First-principles data

compound  symmetry  theory  remark  electron effective mass [mₑ]
BiInTlLaSe4  P2/m, no. 10  HSE06  -  0.20
TiSrF6  Fm-3m, no. 225  HSE06  doubtful  4.95